{"compound": "(001)-oriented polar orthorhombic Hf0.5Zr0.5O2 (space group Pca2_1) between short-circuited titanium-terminated TiN(111) electrodes", "system": "8 cation planes thick, ordered alloy, rock-salt TiN strained to fit the film, abrupt single-domain model, polarization counted from cubic fluorite, with 1/2 O removed and 1/2 N added for each outermost cation at its top interface, polarized away from the top interface", "method": "spin-polarized r²SCAN+rVV10 on geometries relaxed without spin", "remark": "not checked against measurements; the film became distorted at an interface; the reference film became distorted at an interface; includes any change in the interface's reconstruction", "energy change from the stoichiometric interface (relative to O2 and N2 at 0 K, uncorrected) [eV per O replaced]": 2.01}
{"compound": "shorted metal-ferroelectric-metal structure of Pca2_1 ZrO2(001) with W(110) as top and bottom electrodes", "system": "8 cation planes thick, bcc W strained to fit the film, abrupt single-domain model, polarization counted from cubic fluorite, with 1/2 O removed and 1/2 F added for each outermost cation at its top interface, polarized toward the top interface", "method": "PBEsol with a finer k-mesh on r²SCAN+rVV10 geometries", "remark": "not checked against measurements; includes any change in the interface's reconstruction", "energy change from the stoichiometric interface (relative to O2 and F2 at 0 K, uncorrected) [eV per O replaced]": 0.36}